Q: What does hybrid DFT (HSE06) give for an Ir_Si center in alpha-quartz SiO2 (charge -3, spin 1, about C1 symmetry, nucleus: O with 1 Si at 1.69 Å and 1 Ir at 1.91 Å, part of the defect, 1.91 Å from the atom with the most spin) (remark: the ground state is unsure)?
A: The isotropic ¹⁷O hyperfine constant A_iso is -8.94 MHz, the anisotropic part b of the ¹⁷O hyperfine interaction (A∥ = a_iso + 2b) is -14.5 MHz, the net spin within the atom's Voronoi cell is 0.192 electrons, the spin-up minus spin-down s occupation in the atom's PAW sphere is 0.003 electrons and the spin-up minus spin-down p occupation in the atom's PAW sphere is 0.147 electrons.

Q: What does DD-PBE0 on HSE06 geometries give for a F_O-C_O pair in monoclinic HfO2 (charge +2, spin 1/2, on the O site with 3 Hf at a mean 2.08 Å and the O site with 3 Hf at a mean 2.08 Å, about C1 symmetry, nucleus: O with 3 Hf at 2.05 to 2.13 Å, 2.77 Å from the atom with the most spin)?
A: The isotropic ¹⁷O hyperfine constant A_iso is -6.15 MHz, the anisotropic part b of the ¹⁷O hyperfine interaction (A∥ = a_iso + 2b) is -3.51 MHz and the net spin within the atom's Voronoi cell is 0.026 electrons.